According to PBEsol, CaAgAuGeS2Se2 in C2 has a volume of 23.6 Å³ per atom.